Simulation summary

formula, method, remark, result
Nb(110) on hexagonal CdSe(101̄0), r2SCAN+rVV10, this method failed a lab check: work of separation, ideal work of separation (W_sep) 1.93 J m⁻²
c-BN(110)/Sr₂PdO₃(001) heterointerface, r2SCAN+rVV10 with HSE06 band edges, -, valence band offset of the film with respect to the substrate 0.02 eV; conduction band offset of the film with respect to the substrate 3.78 eV